Computed values

Hf2S3Te (P3m1) by rev-vdW-DF2 => D(E) averaged from about 0.2 eV below to about 0.2 eV above EF 0.242 states/eV per atom, Hill-averaged shear modulus GH 24.64 GPa, VRH Young's modulus 60.63 GPa, stiffness matrix element C11 118.4 GPa, stiffness matrix element C12 23.33 GPa, stiffness matrix element C13 12.52 GPa
triclinic C2H6N10O2 (P-1, triclinic), at 2 GPa by rVV10 => theoretical band gap 2.99 eV
trigonal ordered CdSe0.25Te0.75 (P3m1, trigonal) by DFT (r2SCAN) => bulk modulus K 42 GPa
hexagonal molybdenum diphosphide (P6/mmm, hexagonal) by WC => D(E) averaged from about 0.2 eV below to about 0.2 eV above EF 0.672 states/eV per atom
orthorhombic VMo6Cr (Cmmm, orthorhombic) by SevenNet-0 (machine-learned potential) (remark: without LO-TO splitting) => highest-frequency Γ mode without LO–TO splitting 189 1/cm
Co2AgNi (P4/mmm) by DFT (LDA) (remark: doubtful: it includes the strain energy of another functional's geometry) => E_form 0.38 eV atom⁻¹
tetragonal Tl4CdHgSi2Te8 (P-42m, tetragonal) by DFT (LDA) => reciprocal of the direction-averaged inverse hole effective mass 0.582 m_0
tetragonal La2RhNiB2N2 (P-4m2, tetragonal) by PET-OMat-S (machine-learned potential) => lowest Γ-point phonon frequency excluding acoustic modes (imaginary reported as negative) 113.3 1/cm
trigonal Hf2ZrNbS8 (P3m1, trigonal), -1.6% [1-100] uniaxial strain by optB88-vdW => D(E) averaged from about 0.4 eV below to about 0.4 eV above EF 0.234 states/eV per atom
orthorhombic SrCaZnP2 (Cmc2_1, orthorhombic) by TASK => theoretical band gap 1.72 eV
rhombohedral SnGeSeTe (R3m, rhombohedral) by DFT (PBEsol) => theoretical direct gap Eg,dir 0.238 eV
CoNi3In2 (Cm) by hybrid DFT (HSE06) => D(E) averaged from about 0.4 eV below to about 0.4 eV above EF 0.284 states/eV per atom, spin polarisation of the electronic states near the Fermi level -6.62 %, maximum local spin moment 1.882 Bohr magnetons
tetragonal Cu5Zn4Sn (P4/mmm, tetragonal) by PET-OMAD-S (machine-learned potential) => stiffness matrix element C11 112.6 GPa, stiffness matrix element C12 116.5 GPa, stiffness matrix element C13 96.88 GPa, stiffness matrix element C33 122.0 GPa, stiffness matrix element C44 -1.23 GPa
tetragonal Ge2Si (I4/mmm, tetragonal) by hybrid DFT (HSE06) => theoretical band gap 0.00 eV
monoclinic BaTeCl6 (C2, monoclinic) by hybrid DFT (HSE06) => theoretical direct gap Eg,dir 2.947 eV
YIr2Zn3 (P6/mmm) by DFT (PBEsol) (remark: without LO-TO splitting) => highest-frequency Γ mode without LO–TO splitting 275 1/cm